DFT results

According to r2SCAN, orthorhombic FeRh3 (Cmmm) has a mean Bader charge (Fe) of 0.71 e and a mean Bader charge (Rh) of -0.24 e.

According to r2SCAN, orthorhombic YbPdIn2 (Cmcm) has a width of hyperbolic range of 0.00 eV and a mean interband ε2 from 800 to 2500 nm of 40.

According to r2SCAN, hexagonal Hf3Zr3PtBi2 (P-62m) has a formation energy of -0.6 eV per atom.

At the r2SCAN level, cubic CuMn2S4 (Fd-3m) shows an elastic constant (C11) of 111 GPa, an elastic constant (C12) of 76.1 GPa and an elastic constant (C44) of 47.4 GPa.